When In₃Se (No. 166) is calculated with MS1 (remark: doubtful: it includes the strain energy of another functional's geometry), the energy relative to the Imm2 structure is -28.01 meV/atom.

We ran DFT (LDA) on YAgAl (No. 187) (remark: doubtful: it includes the strain energy of another functional's geometry) and found that its energy relative to the Imm2 structure is 22.19 meV/atom.

We ran DFT-HSE06 on LaZnGa (No. 12) (remark: doubtful: it includes the strain energy of another functional's geometry) and found that its energy relative to the Imm2 structure is -7.04 meV/atom.

We ran RPA@r²SCAN on rock salt SnS (remark: doubtful: it includes the strain energy of another functional's geometry) and found that its energy relative to the Imm2 structure is 8.39 meV/atom.